DFT results

compound	space group	method	V/N [Å³/atom]
Sr2IrCd2	C2/m	MACE-MPA-0 (machine-learned potential)	29